DFT results

With r2SCAN+rVV10, we obtain for Li2CaCeBr8 [P-1] a valence-band separation E$_{v1}$ − E$_{v2}$ of 0.03 eV. With r2SCAN+rVV10, we obtain for BaBiCuSe$_{3}$ [No. 11] a first-neighbor distance r(Cu–Se) of 2.45 Å, a first-neighbor distance r(Bi–Se) of 2.88 Å and a first-neighbor distance r(Ba–Se) of 3.25 Å. Calculations on C$_{3}$H$_{6}$LiO$_{7}$P [No. 2] with r2SCAN+rVV10 yield a hole mass 16° off [1$\bar{1}$0] of 12 m_e and a hole mass 20° off [110] of 27 m_e. Calculations on KYCuS$_{3}$ [No. 11] with r2SCAN+rVV10 yield a real dielectric function ε$_{1}$(633 nm) of 4.1 and an imaginary part of the relative permittivity at 633 nm of 1.5.